[r²SCAN+rVV10] ZrCp(NMe2)3 adsorbed on a free monolayer of WSe2, adsorbed as the whole molecule, 0.66 per square nanometre: adsorption-induced deformation energy of the surface = 0.00 eV, deformation energy of the adsorbate = 0.05 eV, interaction energy between the distorted adsorbate and distorted surface = -0.80 eV, nonlocal correlation contribution to the adsorption energy (dispersion) = -0.64 eV
[r²SCAN+rVV10] CF2 on clean Ag(111), adsorbed as the whole molecule, 0.87 per square nanometre: adsorption-induced deformation energy of the surface = 0.06 eV, deformation energy of the adsorbate = 0.05 eV, interaction energy between the distorted adsorbate and distorted surface = -1.11 eV, nonlocal correlation contribution to the adsorption energy (dispersion) = -0.21 eV, change in zero-point energy upon adsorption = 0.04 eV, highest normal-mode wavenumber of the adsorbate in the harmonic approximation = 1046 cm-1
[r²SCAN+rVV10] Ta(NMe2)5 adsorbed on hydroxylated wurtzite ZnO(0001), with 5.6 bridging OH per nm², adsorbed as the whole molecule, 0.92 per square nanometre (remark: the slab has an unscreened polarization field; a bond of the surface opens): adsorption-induced deformation energy of the surface = 1.75 eV, deformation energy of the adsorbate = 2.20 eV, interaction energy between the distorted adsorbate and distorted surface = -6.16 eV, nonlocal correlation contribution to the adsorption energy (dispersion) = -1.09 eV
[r²SCAN+rVV10] AsH3 adsorbed on hydroxylated monoclinic HfO2(001), with 7.6 bridging OH per nm², coverage 0.95 per nm², intact: adsorption-induced deformation energy of the surface = 0.18 eV, deformation energy of the adsorbate = 0.03 eV, interaction energy between the distorted adsorbate and distorted surface = -0.69 eV, nonlocal correlation contribution to the adsorption energy (dispersion) = -0.24 eV, change in zero-point energy upon adsorption = 0.06 eV, highest normal-mode wavenumber of the adsorbate in the harmonic approximation = 2246 cm-1
[r²SCAN+rVV10] RuO4 on the bare CoSi2(111) surface, terminated by a complete Si-Co-Si trilayer, adsorbed as the whole molecule, 0.91 per square nanometre (remark: partly dissociated, with a bond stretched by over 18%; at best metastable, as a reacted form is lower in r2SCAN+rVV10; a bond of the surface opens): adsorption-induced deformation energy of the surface = 1.90 eV, deformation energy of the adsorbate = 9.06 eV, interaction energy between the distorted adsorbate and distorted surface = -18.06 eV, nonlocal correlation contribution to the adsorption energy (dispersion) = -0.44 eV, change in zero-point energy upon adsorption = 0.02 eV, highest normal-mode wavenumber of the adsorbate in the harmonic approximation = 903 cm-1
[r²SCAN+rVV10] atomic N adsorbed on fluorinated hexagonal La2O3(0001), with 15.0 F per nm², coverage 0.83 per nm² (remark: one of several forms of this termination; the surface is metastable, as it has a lower form; a bond of the surface opens): adsorption-induced deformation energy of the surface = 1.80 eV, interaction energy between the distorted adsorbate and distorted surface = -3.78 eV, nonlocal correlation contribution to the adsorption energy (dispersion) = -0.14 eV, change in zero-point energy upon adsorption = 0.10 eV, highest normal-mode wavenumber of the adsorbate in the harmonic approximation = 1166 cm-1
[r²SCAN+rVV10] NH2 on the P-dimer-terminated InP(100)-(2×2) surface with one H on each dimer, adsorbed as the whole molecule, 0.72 per square nanometre (remark: a self-trapped state could be lower; the gap nearly closes, so it's sensitive to the cell and method; at best metastable, as a reacted form is lower in r2SCAN+rVV10): adsorption-induced deformation energy of the surface = 0.44 eV, deformation energy of the adsorbate = 0.05 eV, interaction energy between the distorted adsorbate and distorted surface = -1.96 eV, nonlocal correlation contribution to the adsorption energy (dispersion) = -0.10 eV, change in zero-point energy upon adsorption = 0.19 eV, highest normal-mode wavenumber of the adsorbate in the harmonic approximation = 3598 cm-1
[r²SCAN+rVV10] EtSH adsorbed on AlN(10-10), with one F on each top Al and one H on each top N, adsorbed as the whole molecule, 1.08 per square nanometre: adsorption-induced deformation energy of the surface = 0.05 eV, deformation energy of the adsorbate = 0.01 eV, interaction energy between the distorted adsorbate and distorted surface = -0.73 eV, nonlocal correlation contribution to the adsorption energy (dispersion) = -0.27 eV
[r²SCAN+rVV10] WF6 on the α-cristobalite SiO2(101) facet with 4.9 Si–H bonds per nm², adsorbed as the whole molecule, 0.61 per square nanometre: adsorption-induced deformation energy of the surface = 0.00 eV, deformation energy of the adsorbate = 0.00 eV, interaction energy between the distorted adsorbate and distorted surface = -0.28 eV, nonlocal correlation contribution to the adsorption energy (dispersion) = -0.20 eV
[r²SCAN+rVV10] ZrCp(NMe2)3 adsorbed on bare GaAs(110), adsorbed as the whole molecule, 0.74 per square nanometre: adsorption-induced deformation energy of the surface = 0.44 eV, deformation energy of the adsorbate = 1.10 eV, interaction energy between the distorted adsorbate and distorted surface = -3.08 eV, nonlocal correlation contribution to the adsorption energy (dispersion) = -0.79 eV
[r²SCAN+rVV10] N2 adsorbed on hydroxylated bixbyite In2O3(111), with 3.4 bridging OH per nm², coverage 0.56 per nm², intact: adsorption-induced deformation energy of the surface = 0.00 eV, deformation energy of the adsorbate = 0.00 eV, interaction energy between the distorted adsorbate and distorted surface = -0.21 eV, nonlocal correlation contribution to the adsorption energy (dispersion) = -0.11 eV, change in zero-point energy upon adsorption = 0.02 eV, highest normal-mode wavenumber of the adsorbate in the harmonic approximation = 2427 cm-1
[r²SCAN+rVV10] N2H4 on the fluorinated anatase TiO2(101) surface, terminal F 5.2 nm⁻², bridging F 5.2 nm⁻², adsorbed as the whole molecule, 0.86 per square nanometre: adsorption-induced deformation energy of the surface = 0.95 eV, deformation energy of the adsorbate = 0.17 eV, interaction energy between the distorted adsorbate and distorted surface = -2.15 eV, nonlocal correlation contribution to the adsorption energy (dispersion) = -0.22 eV, change in zero-point energy upon adsorption = 0.12 eV, highest normal-mode wavenumber of the adsorbate in the harmonic approximation = 3548 cm-1
[r²SCAN+rVV10] CoCp(CO)2 adsorbed on fluorinated monoclinic ZrO2(-111), with 18.0 F per nm², adsorbed as the whole molecule, 0.75 per square nanometre (remark: the surface is metastable, as it has a lower form; a bond of the surface opens): adsorption-induced deformation energy of the surface = 0.41 eV, deformation energy of the adsorbate = 0.06 eV, interaction energy between the distorted adsorbate and distorted surface = -1.37 eV, nonlocal correlation contribution to the adsorption energy (dispersion) = -0.43 eV
[r²SCAN+rVV10] MoO2Cl2 on the clean SrO-terminated tetragonal SrTiO3(001) surface, adsorbed as the whole molecule, 0.83 per square nanometre (remark: the real surface's reconstruction is left out): adsorption-induced deformation energy of the surface = 1.46 eV, deformation energy of the adsorbate = 4.04 eV, interaction energy between the distorted adsorbate and distorted surface = -9.37 eV, nonlocal correlation contribution to the adsorption energy (dispersion) = -0.36 eV, change in zero-point energy upon adsorption = 0.03 eV, highest normal-mode wavenumber of the adsorbate in the harmonic approximation = 929 cm-1
[r²SCAN+rVV10] CH4 adsorbed on F-terminated Si(111), with one F on each top Si atom, adsorbed as the whole molecule, 0.87 per square nanometre (remark: an idealized termination): adsorption-induced deformation energy of the surface = 0.00 eV, deformation energy of the adsorbate = 0.00 eV, interaction energy between the distorted adsorbate and distorted surface = -0.09 eV, nonlocal correlation contribution to the adsorption energy (dispersion) = -0.07 eV, change in zero-point energy upon adsorption = 0.02 eV, highest normal-mode wavenumber of the adsorbate in the harmonic approximation = 3148 cm-1
[r²SCAN+rVV10] HfCp2Me2 adsorbed on bare Ru(0001), coverage 0.99 per nm², intact (remark: partly dissociated, with a bond stretched by over 18%): adsorption-induced deformation energy of the surface = 0.36 eV, deformation energy of the adsorbate = 7.18 eV, interaction energy between the distorted adsorbate and distorted surface = -10.57 eV, nonlocal correlation contribution to the adsorption energy (dispersion) = -1.46 eV
[r²SCAN+rVV10] CH4 on the bare dimer-reconstructed (100) surface of diamond, (2×1) with symmetric dimers, adsorbed as the whole molecule, 0.99 per square nanometre (remark: a lower magnetic state wasn't used): adsorption-induced deformation energy of the surface = 0.00 eV, deformation energy of the adsorbate = 0.00 eV, interaction energy between the distorted adsorbate and distorted surface = -0.16 eV, nonlocal correlation contribution to the adsorption energy (dispersion) = -0.12 eV, change in zero-point energy upon adsorption = 0.02 eV, highest normal-mode wavenumber of the adsorbate in the harmonic approximation = 3148 cm-1
[r²SCAN+rVV10] CF3 on an amorphous Al2O3 film surface with [OH] = 7.2 nm⁻², adsorbed as the whole molecule, 0.90 per square nanometre (remark: one small patch, and a learned potential made the glass; the surface is metastable, as it has a lower form): adsorption-induced deformation energy of the surface = 0.01 eV, deformation energy of the adsorbate = 0.01 eV, interaction energy between the distorted adsorbate and distorted surface = -0.45 eV, nonlocal correlation contribution to the adsorption energy (dispersion) = -0.21 eV, change in zero-point energy upon adsorption = 0.02 eV, highest normal-mode wavenumber of the adsorbate in the harmonic approximation = 1204 cm-1
[r²SCAN+rVV10] Zr(NEtMe)4 adsorbed on bare Al(111), adsorbed as the whole molecule, 0.69 per square nanometre: adsorption-induced deformation energy of the surface = 0.59 eV, deformation energy of the adsorbate = 2.88 eV, interaction energy between the distorted adsorbate and distorted surface = -5.16 eV, nonlocal correlation contribution to the adsorption energy (dispersion) = -0.96 eV
[r²SCAN+rVV10] HNMe2 adsorbed on GaN(0001), with three F for every four top Ga atoms, adsorbed as the whole molecule, 0.95 per square nanometre (remark: the slab has an unscreened polarization field; a bond of the surface opens): adsorption-induced deformation energy of the surface = 1.20 eV, deformation energy of the adsorbate = 0.11 eV, interaction energy between the distorted adsorbate and distorted surface = -3.72 eV, nonlocal correlation contribution to the adsorption energy (dispersion) = -0.34 eV
[r²SCAN+rVV10] acetylacetone (enol) adsorbed on bare WC(0001), ending in W, adsorbed as the whole molecule, 1.14 per square nanometre: adsorption-induced deformation energy of the surface = 0.33 eV, deformation energy of the adsorbate = 2.73 eV, interaction energy between the distorted adsorbate and distorted surface = -5.94 eV, nonlocal correlation contribution to the adsorption energy (dispersion) = -0.81 eV
[r²SCAN+rVV10] BCl3 adsorbed on bare GaP(110), coverage 0.80 per nm², intact: adsorption-induced deformation energy of the surface = 0.46 eV, deformation energy of the adsorbate = 1.94 eV, interaction energy between the distorted adsorbate and distorted surface = -3.82 eV, nonlocal correlation contribution to the adsorption energy (dispersion) = -0.36 eV, change in zero-point energy upon adsorption = 0.01 eV, highest normal-mode wavenumber of the adsorbate in the harmonic approximation = 749 cm-1
[r²SCAN+rVV10] EtOH adsorbed on bare IrO2(110), adsorbed as the whole molecule, 0.83 per square nanometre (remark: the thin slab distorts; at best metastable, as a reacted form is lower in r2SCAN+rVV10): adsorption-induced deformation energy of the surface = 0.23 eV, deformation energy of the adsorbate = 0.41 eV, interaction energy between the distorted adsorbate and distorted surface = -3.27 eV, nonlocal correlation contribution to the adsorption energy (dispersion) = -0.41 eV
[r²SCAN+rVV10] EtSH adsorbed on amorphous Ta2O5 with 4.7 OH per nm², adsorbed as the whole molecule, 0.79 per square nanometre (remark: one small patch, and a learned potential made the glass; the surface is metastable, as it has a lower form): adsorption-induced deformation energy of the surface = 0.20 eV, deformation energy of the adsorbate = 0.03 eV, interaction energy between the distorted adsorbate and distorted surface = -1.14 eV, nonlocal correlation contribution to the adsorption energy (dispersion) = -0.37 eV
[r²SCAN+rVV10] acetylacetone (enol) adsorbed on β-Si3N4(0001) with 6.0 Cl and 6.0 NH per nm², coverage 0.67 per nm², intact: adsorption-induced deformation energy of the surface = 0.00 eV, deformation energy of the adsorbate = 0.01 eV, interaction energy between the distorted adsorbate and distorted surface = -0.43 eV, nonlocal correlation contribution to the adsorption energy (dispersion) = -0.28 eV
[r²SCAN+rVV10] O3 adsorbed on bare tetragonal W2N(001), of the β-Mo2N type, coverage 0.68 per nm², intact (remark: the surface is metastable, as it has a lower form; at best metastable, as a reacted form is lower in r2SCAN+rVV10): adsorption-induced deformation energy of the surface = 0.38 eV, deformation energy of the adsorbate = 1.41 eV, interaction energy between the distorted adsorbate and distorted surface = -7.56 eV, nonlocal correlation contribution to the adsorption energy (dispersion) = -0.28 eV, change in zero-point energy upon adsorption = 0.02 eV, highest normal-mode wavenumber of the adsorbate in the harmonic approximation = 792 cm-1
[r²SCAN+rVV10] acetic acid adsorbed on bare InAs(110), coverage 0.64 per nm², intact: adsorption-induced deformation energy of the surface = 0.07 eV, deformation energy of the adsorbate = 0.09 eV, interaction energy between the distorted adsorbate and distorted surface = -1.19 eV, nonlocal correlation contribution to the adsorption energy (dispersion) = -0.22 eV
[r²SCAN+rVV10] CH4 adsorbed at the bare (100) facet of ZrN, adsorbed as the whole molecule, 0.73 per square nanometre (remark: the program warned about an electronic state): adsorption-induced deformation energy of the surface = 0.00 eV, deformation energy of the adsorbate = 0.01 eV, interaction energy between the distorted adsorbate and distorted surface = -0.30 eV, nonlocal correlation contribution to the adsorption energy (dispersion) = -0.14 eV, change in zero-point energy upon adsorption = 0.04 eV, highest normal-mode wavenumber of the adsorbate in the harmonic approximation = 3149 cm-1
[r²SCAN+rVV10] SiH3(NMe2) adsorbed on zinc-blende ZnS(110), with one H2S for each top Zn, a third of them split into SH and H, adsorbed as the whole molecule, 0.82 per square nanometre (remark: the surface is metastable, as it has a lower form; at best metastable, as a reacted form is lower in r2SCAN+rVV10): adsorption-induced deformation energy of the surface = 0.17 eV, deformation energy of the adsorbate = 0.05 eV, interaction energy between the distorted adsorbate and distorted surface = -0.76 eV, nonlocal correlation contribution to the adsorption energy (dispersion) = -0.27 eV
[r²SCAN+rVV10] C2H6 adsorbed on hydroxylated β-Ga2O3(010) with 5.8 terminal OH and 5.8 bridging OH per nm², adsorbed as the whole molecule, 0.73 per square nanometre: adsorption-induced deformation energy of the surface = 0.00 eV, deformation energy of the adsorbate = 0.00 eV, interaction energy between the distorted adsorbate and distorted surface = -0.35 eV, nonlocal correlation contribution to the adsorption energy (dispersion) = -0.19 eV